Pd_1 on Ni(100) / RPBE / distance to the nearest Ni atom (at its lowest site) 2.52 Å / height above the clean surface's outermost atom (at its lowest site) 1.78 Å / Bader charge (at its lowest site) -0.22 e / magnitude of its Hirshfeld spin moment (at its lowest site) 0.25 μB
cubic iridium (Ir) in Fm$\bar{3}$m, Hf randomly substituted for Ir, defect-to-lattice-site ratio 2.9:100 / DFT-PBEsol / typical distance from Hf to the nearest Hf 4.52 Å / typical distance from Hf to the nearest Ir 2.71 Å / typical distance from Ir to the nearest Ir 2.69 Å
α-Al2O3 in R-3c, Te on O's site, net spin 1 μB at charge +3 and 0 μB at charge +2, in a metastable form at charge +3 / HISS (remark: one charge is never the lowest (negative U); such values missed their lab check) / emission width at 0 K (electron capture at charge +3) 0.72 eV / emission width at 0 K (hole capture at charge +2) 0.64 eV
initially bare α-quartz SiO2(0001), closed by siloxane bridges, then modified (added HF: 4.9 per nm²), recoil ejection of SiF2 from the surface, kick along the outward normal to the group SiF2 as a whole, which has 2 Si-O bonds to the surface and whose Si lies 1.34 Å below the highest atom, 1.44 nm² cell at 0 K / DFT (r2SCAN) (remark: not checked against measurements) / frozen-atom removal energy (to take neutral SiF2 far away with every atom frozen) 10.50 eV
monoclinic HfO$_2$(001) bearing 7.6 bridging OH per nm² (hydroxylated), reaction O-AlMe(OiPr)* + H2O → O-Al(OH)(OiPr)* + CH4 (co-reactant's ligand exchange; following O-H* + AlMe2(OiPr) → O-AlMe(OiPr)* + CH4; the grafted Al is bonded to two O and one OH of the surface), periodic cell with a 1.06 nm² cross section / r²SCAN+rVV10 / highest occupied level of the slab (before the step, relative to vacuum) -6.45 eV / lowest unoccupied level of the slab (before the step, relative to vacuum) -2.20 eV / highest occupied level of the slab (after the step, with any gaseous product gone, relative to vacuum) -6.74 eV / lowest unoccupied level of the slab (after the step, with any gaseous product gone, relative to vacuum) -2.13 eV
reaction in which HF, acting with the H$_3$O⁺ cation, splits the Ge–O bond of GeF$_3$–OSi(OH)$_3$ (a cluster model of germanium silicate) in water, associative reaction path, 1 M etchant as a preformed complex, 3 added explicit waters / LC-ωPBE-D3(BJ)/SMD//B3LYP-D4 (remark: this method missed its lab check) / Gibbs energy of the reactant complex relative to the separated reactants (25 °C) 23.1 kJ/mol / Gibbs energy of the first intermediate relative to the separated reactants (adduct, 25 °C) -13.1 kJ/mol / Gibbs energy of the second transition state relative to the separated reactants (Ge-O forms, 25 °C) 7.7 kJ/mol / Gibbs energy of the second intermediate relative to the separated reactants (adduct, 25 °C) -17.5 kJ/mol / Gibbs energy of the third transition state relative to the separated reactants (H transfer, 25 °C) -15.3 kJ/mol / Gibbs energy of the third intermediate relative to the separated reactants (adduct, 25 °C) -20.3 kJ/mol
diamond cubic Si in Fd-3m, As on Si's site next to Sb on Si's site, net spin 0 μB at charge +2 and 1 μB at charge +1 / DD-r²SCAN (remark: the pair isn't bound at some charges; such values missed their lab check) / relaxation energy (charge +2, from the geometry of charge +1) 0.11 eV / Huang Rhys factor (charge +2, from the geometry of charge +1) 4.4 / effective phonon energy (charge +2, along the +2/+1 configuration coordinate) 25 meV / relaxation energy (charge +1, from the geometry of charge +2) 0.06 eV / Huang Rhys factor (charge +1, from the geometry of charge +2) 3.3 / effective phonon energy (charge +1, along the +2/+1 configuration coordinate) 18 meV
unmodified rhodium (111), ordered monolayer of the phosphonic acid C6H7O3P (R-PO(OH)2 → RPO3* + H2, R = phenyl) / BEEF-vdW on rev-vdW-DF2 geometries (remark: this kind of calculation missed its lab check) / packing density with the lowest energy per molecule (out of 3.22, 4.02 and 4.6) 4.02 molecules/nm²
Ru2Al3 in I4/mmm, Os2Al3-type structure, in shear on (110) along [1-10], other stresses relaxed / RPBE / true shear stress (at 1.4% shear strain) 1.31 GPa / true shear stress (at 3.5% shear strain) 3.29 GPa / true shear stress (at 7% shear strain) 6.56 GPa / true shear stress (at 10.5% shear strain) 9.54 GPa / true shear stress (at 14% shear strain) 12.0 GPa / true shear stress (at 15.8% shear strain) 12.9 GPa
amorphous In-Ga-Zn-O (In:Ga:Zn = 2:1:3), O atom (neighbours Ga at 1.84 Å (which has 4 O), Zn at 2.01 Å (3 O), Zn at 2.07 Å (4 O), In at 2.23 Å (6 O); 2.29 Å from the defect) at an O vacancy (charge +2; the missing O was bonded to 1 Ga and 2 Zn; nearest metals Zn at 2.0 Å, Ga at 2.4 Å, Zn at 2.7 Å, Zn at 2.8 Å and Ga at 3.3 Å), 1 eV broadening, energies calibrated against the measured ZnO peak / r²SCAN with half a core hole (remark: not checked against measurements; a learned potential made the glass; includes a lasting rearrangement of the glass) / peak cross-section of the O K-edge absorption (1st of 3 peaks) 0.86 Mb / peak cross-section of the O K-edge absorption (2nd of 3 peaks) 1.27 Mb / peak cross-section of the O K-edge absorption (3rd of 3 peaks) 0.41 Mb
amorphous Ga2O3, O atom (bonded to 3 Ga; 2.17 Å from the defect) at interstitial H (charge +1; as a hydroxyl; nearest metals Ga at 2.4 Å, Ga at 2.5 Å, Ga at 3.0 Å, Ga at 3.1 Å and Ga at 3.2 Å) / DFT (r2SCAN) (remark: not checked against measurements; a learned potential made the glass; without the cell's charged background, about 0.2 eV higher per unit of positive charge; with the core hole its sign may differ) / initial-state O 1s binding-energy shift (relative to its element's mean in the defect-free film) 0.77 eV / initial-state O 1s binding-energy shift (relative to the same atom without the defect) 0.31 eV
amorphous In-Ga-O with In:Ga = 1:5, Ga atom (with a share of the trapped electrons; neighbours O at 1.86, 1.91 and 1.98 Å; nearest metal Ga at 2.38 Å; 5.47 Å from the defect) at interstitial H (charge -1; as a hydroxyl; nearest metals Ga at 2.6 Å, Ga at 2.6 Å, Ga at 2.8 Å, Ga at 2.8 Å and In at 3.0 Å) / r²SCAN ΔSCF (remark: not checked against measurements; a learned potential made the glass; the structure isn't a minimum in HSE06; metals trap two of the electrons, and in HSE06 such forms are almost never as stable as charge +1; includes a lasting rearrangement of the glass; without the cell's charged background, about 0.2 eV higher per unit of positive charge) / core-level Ga 2p binding-energy shift (relative to its element's mean in the defect-free film) -0.21 eV
an extra Co atom in amorphous Ta2O5, charge 0, mean over cells / DFT (r2SCAN) (remark: a learned potential made the glass; charge or spin leaves the guest in some cells; an electronic state is unsure) / Bader charge of Co (at the start of migration) 0.75 e / net spin moment (at the start of migration) 1 μB / distance from Co to its nearest atom (at the start of migration) 1.93 Å / strain energy of the glass (at the start of migration) 1.13 eV
amorphous Ga-Zn oxide (Ga:Zn = 2:1), O atom (bonded to 2 Ga and 1 Zn at 1.84 to 1.94 Å) (the highest in coupling of 3 such), defect-free, quenched sample 5 / r²SCAN with semicore states (remark: such values missed their lab check; a learned potential made the glass) / quadrupole coupling C_Q of ¹⁷O 5.78 MHz
gaseous Co(C2H4), name: (ethylene)cobalt / binary-encounter-Bethe (BEB) theory on G0W0 levels//ωB97X-D3(BJ) (remark: not checked against measurements; a ground state's spin is unsure; spin-contaminated) / total electron-impact ionization cross section at 50 eV 10.1 Å² / total electron-impact ionization cross section at 70 eV 10.7 Å² / total electron-impact ionization cross section at 100 eV 10.6 Å² / total electron-impact ionization cross section at 200 eV 9.02 Å² / total electron-impact ionization cross section at 500 eV 5.75 Å² / total electron-impact ionization cross section at 1000 eV 3.64 Å²
hydroxylated anatase TiO2(001), with 4.7 terminal OH per nm², Al atom (in AlCl2; bonded to 2 Cl, and to 2 O of the surface) of the adsorbed product of the step O-H* + AlCl3 → O-AlCl2* + HCl, coverage 0.78 per nm² / r²SCAN+rVV10 (remark: the real surface's full reconstruction is left out; the product may have lower forms) / shortest bond length Al-Cl 2.12 Å / longest bond length Al-Cl 2.13 Å / shortest bond length Al-O (to the surface) 1.73 Å / longest bond length Al-O (to the surface) 1.81 Å / height above the adsorbate-free surface's top heavy atom 1.0 Å
HfZrO4 in Pc, Y on Zr's site next to interstitial H, net spin 1 μB at charge -1 and 0 μB at charge -2, in a metastable form at charge -1 / HISS (remark: one charge is never the lowest (negative U); the host also self-traps holes; such values missed their lab check) / emission width at 0 K (hole capture at charge -2) 0.53 eV
wurtzite AlN in P63mc, K on Al's site, charge +1, spin 3/2, about C3v symmetry, nucleus: N with 4 Al at 1.86 to 1.90 Å, 2.77 Å from the atom with the most spin, mean of 6 alike / hybrid DFT (HSE06) (remark: a state with opposed spins is lower; the ground state is unsure) / isotropic ¹⁴N hyperfine coupling a 1.55 MHz / axial ¹⁴N hyperfine coupling b (A∥ = a + 2b) 0.92 MHz / quadrupole coupling eQVzz/h of ¹⁴N -0.09 MHz / net spin on the atom (in its Voronoi cell) 0.046 electrons / net s spin on the atom (in its PAW sphere) 0.002 electrons / net p spin on the atom (in its PAW sphere) 0.034 electrons
amorphous Ru$_{50}$Ta$_{50}$ with one Ru atom replaced by W, avg. over sites / PBEsol on r²SCAN geometries (remark: not checked against measurements; a learned potential made the glass; only 1 site gave a value; sites were chosen for an easy hop of the host's atom) / binding energy to a neighbouring Ru vacancy (positive if they attract) -0.13 eV
clean Sc$_2$O$_3$(111) surface of the bixbyite phase, ligand transfer O* + Hacac → O-H* + acac*, which hands acac to a top Sc atom (originally bonded to 5 O), lateral cell area of 1.67 nm² / r²SCAN+rVV10 (remark: not checked against measurements; a lower path may exist) / activation barrier (from the adsorbed state) 0.17 eV / transition-state energy (relative to the separated reactants) -1.44 eV / reverse barrier 0.83 eV / overall barrier (largest rise from any state to a later one) 0.17 eV
amorphous In-Zn-O with In:Zn = 2:1, O atom (bonded to 3 In and 1 Zn; 2.35 Å from the defect) at an O vacancy (charge +2; the missing O was bonded to 3 In and 1 Zn; nearest metals Zn at 2.1 Å, In at 2.4 Å, In at 2.5 Å, In at 3.0 Å and Zn at 3.7 Å) / HSE06 on r²SCAN geometries (remark: such values missed their lab check; a learned potential made the glass; includes a lasting rearrangement of the glass; the sign means little, as η is near 1) / quadrupole coupling C_Q of ¹⁷O 2.29 MHz
Bi at the Σ7 (321)[-111] symmetric tilt grain boundary in fcc Cu, substituting for Cu 1.1 Å from the boundary plane, one solute atom per 0.96 nm² / DFT (r2SCAN) (remark: this method missed its lab check) / segregation energy from a substitutional site in bulk Cu (negative if bound) -0.88 eV
cubic silver (Ag) in Fm$\bar{3}$m, osmium diffusion via vacancies, substituting for Ag, as a complex with a vacant Ag site / DFT (r2SCAN) / Bader charge of Os (in the lowest state) -0.21 e / magnetic moment of Os (in the lowest state) 0.42 μB / relaxation volume (in the lowest state) -10.0 Å³ / shortest Os-Ag distance (in the lowest state) 2.86 Å
amorphous In-Ga-Zn-O (In:Ga:Zn = 3:2:1), In atom (with a share of the trapped electrons; neighbours O at 2.09, 2.13 and 2.20 Å; nearest metal In at 2.93 Å; 4.35 Å from the defect) at an O vacancy holding one H (charge -1; as H on metal; the missing O was bonded to 2 In and 1 Ga; nearest metals Ga at 1.9 Å, In at 2.3 Å, In at 2.3 Å, In at 3.3 Å and In at 3.5 Å) / HSE06 on r²SCAN geometries (remark: such values missed their lab check, which had only other elements; a learned potential made the glass; it may ionize in a larger cell; metals trap two of the electrons, and in HSE06 such forms are almost never as stable as charge +1) / quadrupole coupling C_Q of ¹¹⁵In -372 MHz / field-gradient asymmetry η 0.48
regular hafnium–oxygen bond near the interface of HfSiO$_4$ on silicon(001), 1.4 Å into the amorphous HfSiO4 from interface 1, the upper (001) face of Si against HfSiO4, total charge 0, reaction: Hf-O + H2O → Hf-OH + H-O / hybrid DFT (HSE06) (remark: one path at one site in one model; the bonds that change differ from those named; not checked against measurements) / energy of the initial state relative to the neutral site alone and H2O in the gas 0.02 eV / energy of the transition state relative to the neutral site alone and H2O in the gas 1.65 eV / energy of the final state relative to the neutral site alone and H2O in the gas 1.16 eV
fully OH-capped 4H-SiC(0001) surface, one OH per topmost Si, ordered monolayer of the silanetriol C11H27NO3Si (O-H* + R-Si(OH)3 → O-Si(OH)2R* + H2O, R = 11-aminoundecyl), molecular coverage 4.88 nm⁻², 2 per periodic cell / rev-vdW-DF2 (remark: this kind of calculation missed its lab check; on the hexagonally stacked one of this polytype's two terraces; the silanes aren't cross-linked) / monolayer thickness (from the uncoated surface's top atom to the molecules', not counting H) 15.7 Å
antipolar Pbca phase of ZrO$_2$ with Ba and Mo substituted on 6.25% and 6.25% of the cation sites, respectively, cell and ions relaxed to zero stress, single Zr$_{28}$Ba$_2$Mo$_2$O$_{64}$ SQS cell / DFT (r2SCAN) (remark: not checked against measurements; the monoclinic phase is strongly distorted) / energy relative to the monoclinic phase 33.2 meV per formula unit
amorphous InGaZnO4 with 6.9 OH per nm², band of the O-H stretch of weakly hydrogen-bonded OH bonded to Ga and In (one mode per cell) at the reacting site after the step O-H* + Si2Cl6 → O-Si(SiCl3)Cl2* + HCl (SiCl3 = trichlorosilyl), 1.2 nm² cell / rev-vdW-DF2 (remark: one small patch, and a learned potential made the glass; the product may have lower forms) / mean length of the stretching bonds 0.978 Å
hafnon (hafnium silicate), nickel-for-hafnium substitution, μ$_{tot}$(q = +1) = 3 μB, μ$_{tot}$(q = 0) = 2 μB / DFT (r2SCAN) (remark: the spin is unsure) / mass-weighted displacement ΔQ between the charge states (+1/0) 1.66 amu^½ Å / largest displacement of an atom between the charge states (+1/0) 0.10 Å
adsorbate-free cubic-phase TaN(100) with structural distortion, Cl atom (bonded to Si, and to Ta of the surface; one of 3 alike) of intact adsorbed SiHCl3, surface coverage 0.65 nm⁻² / PBEsol ΔSCF on r²SCAN+rVV10 geometries (remark: not checked against measurements; the thin slab distorts; the surface is metastable, as it has a lower form; partly dissociated, with a bond stretched by over 18%; the slab is probably too thin, so it may be 0.4 eV off; at best metastable, as a reacted form is lower) / core-level Cl 2p3/2 binding-energy shift (relative to Cl bonded to Si in gaseous SiHCl3, after adding the adsorbate-free surface's work function) -3.78 eV
a 4-atom Nb cluster on bare TaC(100), lowest form found, unreacted with the surface / r²SCAN+rVV10 (remark: this method missed its lab check) / binding energy per atom against isolated adatoms (positive if bound) 1.51 eV / energy to detach one atom as an isolated adatom 2.94 eV / energy per atom relative to the bulk metal 0.93 eV / binding energy per atom against free atoms (positive if bound) 5.83 eV / energy to split into adsorbed clusters of 2 and 2 atoms 2.34 eV
amorphous In-Ga-O with In:Ga = 3:1, O atom (bonded to 4 In; 3.91 Å from the defect) at interstitial H (charge +1; as a hydroxyl; nearest metals Ga at 2.2 Å, In at 2.6 Å, In at 3.0 Å, Ga at 3.1 Å and In at 3.2 Å) / DFT (r2SCAN) (remark: not checked against measurements; a learned potential made the glass; without the cell's charged background, about 0.2 eV higher per unit of positive charge; with the core hole its sign may differ) / initial-state O 1s binding-energy shift (relative to its element's mean in the defect-free film) 0.12 eV / initial-state O 1s binding-energy shift (relative to the same atom without the defect) 0.05 eV